First-principles data

Formula	Case	Functional	Remark	Result
polar orthorhombic HfO₂ with Ti substituting for 12.5% of the cations	(111) film, -2% biaxial strain, Hf₂₈Ti₄O₆₄ SQS cell, single domain, axis 1 = long axis, axis 3 ∥ P (fluorite reference)	PBEsol	not checked against measurements	elastic stiffness coefficient c11 (Voigt notation) 424 GPa; elastic stiffness coefficient c22 (Voigt notation) 407 GPa; elastic stiffness coefficient c33 (Voigt notation) 387 GPa; elastic stiffness coefficient c23 (Voigt notation) 137 GPa; elastic stiffness coefficient c13 (Voigt notation) 131 GPa; elastic stiffness coefficient c12 (Voigt notation) 174 GPa
polar o-ZrO₂ with 3.12% of the cations replaced by Ca and 1.56% of the O sites left vacant as compensation	zero external stress, single Zr₃₁CaO₆₃ SQS cell, concerted ferroelectric switching via tetragonal geometry	HSE06 on r2SCAN+rVV10 geometries	not checked against measurements	polarisation switching barrier 30.3 meV per formula unit
amorphous In-Ga-Zn oxide (In:Ga:Zn = 1:1:2)	O atom (bonded to 2 Ga and 2 Zn at 1.84 to 2.44 Å), defect-free, quenched sample 5	LAK on r2SCAN geometries	such values missed their lab check; a learned potential made the glass	¹⁷O QCC (C_Q) 2.81 MHz
w-Ga₀.₇₅Sc₀.₂₅N:Lu with Lu at 12.5% of cation sites	unstressed single-domain crystal, disorder represented by a single Ga₃₀Sc₁₂Lu₆N₄₈ quasirandom cell	LDA	not checked against measurements	e33 2.37 C/m²; e31 -0.65 C/m²; e15 -0.25 C/m²; e31,eff of a substrate-clamped thin film -2.25 C/m²
CH₂CHCCH₂O* → CHCHCCH₂O* + H* on Ru(10-11)	-	optB88-vdW//rev-vdW-DF2	not checked against measurements	reaction energy with each species adsorbed separately -0.22 eV
*CH₂CHO + *O → *CHCHO + *OH on W(110)	-	rev-vdW-DF2	this method missed its lab check	activation barrier from reactants adsorbed at infinite separation 1.34 eV
non-crystalline SiO₂ carrying 4.1 OH per nm² of surface	C atom (in a molecule with no bond to the surface; bonded to 3 H and N; one of 2 alike) of intact adsorbed HNMe2, θ = 0.69 nm⁻²	HSE06 ΔSCF on r2SCAN+rVV10 geometries	its lab check passed, but had no case like this; one small patch, and a learned potential made the glass; the surface is metastable, as it has a lower form; at best metastable, as a reacted form is lower	C 1s binding energy (referenced to the vacuum level of the adsorbate-free surface, calibrated to one measured line) 291.47 eV
non-crystalline InGaZnO₄ with 6.9 surface OH per nm²	reaction O-H* + O-MoF5* → (O)2MoF4* + HF (later ligand exchange; following O-H* + MoF6 → O-MoF5* + HF; the grafted Mo is bonded to one O and one OH of the surface), in-plane supercell area 1.16 nm²	rev-vdW-DF2//r2SCAN+rVV10	not checked against measurements; one patch of a glass that a learned potential made	reaction energy with products at infinite separation 0.89 eV; reaction energy to infinitely separated products (best site among those sampled) 0.50 eV; reaction energy ΔE before by-product desorption, products adsorbed 0.51 eV; desorption energy E_des (gaseous product) 0.38 eV